At the DFT (r2SCAN) level, an In atom (neighbours O at 2.05, 2.08, 2.12, 2.18 and 2.21 Å; nearest metal In at 3.03 Å; 2.67 Å from the defect) at interstitial H (charge +1; as a hydroxyl; nearest metals In at 2.6 Å, In at 2.7 Å, In at 2.7 Å, Zn at 2.9 Å and Ga at 2.9 Å) in amorphous In-Ga-Zn-O (In:Ga:Zn = 5:1:6) (remark: not checked against measurements; a learned potential made the glass; includes a lasting rearrangement of the glass; without the cell's charged background, about 0.2 eV higher per unit of positive charge; with the core hole its sign may differ) shows an initial-state contribution to the In 1s binding energy shift from the average over In atoms in the defect-free film of -0.14 eV and an initial-state chemical shift of the In 1s XPS binding energy from the same atom's defect-free value of 0.42 eV.

According to r2SCAN with HSE06 band edges, N-site Br (Br$_\text{N}$) in ordered Ga$_{0.125}$Al$_{0.875}$N in Cm (ordered alloy, Wyckoff position 4b coordinated by 3 Al and 1 Ga atoms at 1.90 Å on average) (remark: the host's gap may be too narrow) has a (2+/1+) double donor level above the valence band of 4.24 eV, a (2+/1+) double donor level below the conduction band of 0.99 eV, a (1+/0) donor level above the valence band of 4.64 eV and a (1+/0) donor level below the conduction band of 0.59 eV.

At the r2SCAN ΔSCF on r2SCAN+rVV10 geometries level, a C atom (bonded to 2 F and C, and to N of the surface) of intact adsorbed hexafluorobutadiene on bare (10-10) face of AlN (θ = 1.08 nm⁻²) (remark: its lab check passed, but had no case like this; at best metastable, as a reacted form is lower) shows a C 1s core ionization energy (relative to the vacuum level of the surface with no adsorbate, calibrated using one experimental peak) of 294.89 eV.

According to PBEsol on HSE06 geometries, the Be–H complex (Be$_\text{Ga}$–H$_\text{i}$) in β-gallium(III) oxide in C2/m (net charge +1, electron spin 1/2, host Ga site with 4 bonds to O averaging 1.84 Å, symmetry close to C1) has a net unpaired spin on all beryllium atoms combined of 0.00 electrons, a net unpaired spin on all gallium atoms combined of -0.02 electrons, a net unpaired spin on all hydrogen atoms combined of 0.00 electrons and a net unpaired spin on all oxygen atoms combined of 1.02 electrons.